According to SevenNet-l3i5 (machine-learned potential), ordered Sn0.5Ge0.5C [Cmmm] has a ΔE_mix vs. P42/mnm GeC and P42/mnm SnC of 43.40 meV/atom.